Computed values

clean W(110), reaction HfCp(NMe2)3 → C11H22HfN3* + H* (by C-H scission; HfCp(NMe2)3 = (cyclopentadienyl)tris(dimethylamido)hafnium) at a full inhibitor layer of 3-hexyne (bound by hexyne → C6H9* + ½ H2; 3.4 per nm²), surface cell area 1.48 nm², p = 10 Pa by transition-state theory on optB88-vdW//r²SCAN+rVV10 (remark: not checked against measurements; a product has no bond to the surface, and might desorb; with estimated vibrations) → log10 of the reverse rate constant in s⁻¹ at 250 °C -2.9
non-crystalline HfO₂ with 6.7 surface OH groups per square nanometer, reaction O-H* + Hf(NEtMe)4 → O-Hf(NEtMe)3* + HNEtMe (Hf(NEtMe)4 = tetrakis(ethylmethylamido)hafnium) at a full inhibitor layer of (dimethylamino)trimethylsilane (bound by SiMe3(NMe2) + H* → SiC3H9* + C2H7N; 2.5 per nm²), less one molecule per cell,, surface cell area 1.19 nm², p = 10 Pa by transition-state theory on rev-vdW-DF2//r²SCAN+rVV10 (remark: not checked against measurements; one patch of a glass that a learned potential made; the top may be a constrained point on the way into the layer; with estimated vibrations) → log10 of the reverse rate constant in s⁻¹ at 250 °C 3.9, log10 of the reaction probability at 250 °C -12.0
TiN (100), bare, reaction C4H9S* + H2O → BuSH + OH* at a full inhibitor layer of butanethiol (bound by BuSH → C4H9S* + ½ H2; 5.6 per nm²), surface cell area 1.78 nm², p = 10 Pa by transition-state theory on rev-vdW-DF2//r²SCAN+rVV10 (remark: r2SCAN+rVV10 missed its lab check on layers' densities and losses) → log10 of the reverse rate constant in s⁻¹ at 250 °C 11.8, Arrhenius activation energy for desorption of the gaseous product at 250 °C 0.64 eV, log10 of the first-order rate constant for desorption of the gaseous product in s⁻¹ at 250 °C 12.5, log10 of the reaction probability at 250 °C 0.0
bare Mo(110), reaction [C6H5N]H* + InMe3 → [C6H5N]InMe2* + CH4 (InMe3 = trimethylindium) at a full inhibitor layer of aniline (bound by aniline → C6H6N* + ½ H2; 2.6 per nm²), 1.54 nm² cell, gas at 10 Pa by transition-state theory on optB88-vdW//r²SCAN+rVV10 (remark: not checked against measurements; with estimated vibrations) → log10 of the reverse rate constant in s⁻¹ at 250 °C -3.0, log10 of the reaction probability at 250 °C -11.7
bare Ru(0001), reaction HfCp2Cl2 → Hf(C5H5)2Cl* + Cl* (HfCp2Cl2 = dichlorobis(cyclopentadienyl)hafnium) at a full inhibitor layer of acetic acid (bound by AcOH → C2H3O2* + ½ H2; 7.6 per nm²), less one molecule per cell,, 1.57 nm² cell, gas at 10 Pa by transition-state theory on r²SCAN+rVV10 (remark: not checked against measurements; a product has no bond to the surface, and might desorb; an unconfirmed saddle; with estimated vibrations) → log10 of the reverse rate constant in s⁻¹ at 250 °C -1.6
amorphous SiO2 with 4.1 OH per nm², reaction O-H* + Ru(acac)3 → O-Ru(acac)2* + Hacac (Ru(acac)3 = tris(acetylacetonato)ruthenium) at a full inhibitor layer of bis(dimethylamino)dimethylsilane (bound by SiMe2(NMe2)2 + H* → SiC4H12N* + C2H7N; 2.1 per nm²), 1.45 nm² cell, gas at 10 Pa by transition-state theory on r²SCAN+rVV10 (remark: not checked against measurements; one patch of a glass that a learned potential made; the slab has a lower form; with estimated vibrations) → log10 of the reverse rate constant in s⁻¹ at 250 °C 7.2, log10 of the reaction probability at 250 °C -31.4